DFT results

crystal & space group & case & method & result \\
\hline
CuNiC & P$\bar{3}$m1, #164 & - & r2SCAN & G-modulus 76 GPa; modulus of elasticity in tension 202 GPa \\
Lu15UW7SbO48 & P1 & - & r²SCANh & calculated band gap E$_{g}$ 2.4 eV \\
Cd$_{2}$MgCaS$_{4}$ & Pc, #7 & (010)-oriented surface & r²SCAN+rVV10 & surface energy σ 0.6 J/m² \\
ZrThO$_{4}$ & P2$_{1}$, #4 & - & HSEsol & net magnetization 0.0 μB per atom \\
K$_{2}$ZnN$_{4}$ & Pbam, #55 & - & r²SCAN+rVV10 & calculated density 2.57 g/cc; energy relative to competing phases 100 meV/atom; cohesive energy of the solid 3.38 eV per atom \\
strontium copper titanate & Im$\bar{3}$, #204 & - & r²SCAN+U & net magnetization 0.0 μB per atom \\
AlCsS$_{3}$ & P2$_{1}$/c, #14 & - & r²SCAN+rVV10 & Wulff-shape surface energy Σγ_hkl A$_{hkl}$/ΣA_hkl 0.27 J/m²; fraction of the Wulff shape covered by the predominant {hkl} family 49 %; flatness of the equilibrium crystal shape 1.07; equilibrium crystal shape (ECS) elongation 2.99; equilibrium morphology sphericity 0.80; E$_{f}$ of a 5 nm nanoparticle -1.160 eV per atom \\
silicon(IV) sulfide & C2/c, #15 & - & r2SCAN & G-modulus 14 GPa; modulus of elasticity in tension 34 GPa \\
MgBeC & P63/mmc & (10-13) surface & r2SCAN & surface energy σ 1.7 J/m² \\
La5YSc3Al6HfO23N & C2 & - & HSE06 & heat of formation -3.4 eV per atom \\
perovskite YTiO3 & Pnma & (100) surface & learned potential, on a structure that it relaxed and DFT didn't & machine-learning force field (MLFF) adsorption energy ΔE$_{ads}$ of N at a geometry relaxed only with the MLFF -0.69 eV \\
Zr$_{3}$Sr$_{2}$O$_{8}$ & C2/m, #12 & - & r2SCAN & mean atomic volume 15 Å^3/atom \\